PBEsol+SOC gives titanium ruthenium germanide (TiRu4Ge3) in I4/mmm, tetragonal a N(E) within ~0.2 eV of EF of 0.140 states/eV per atom.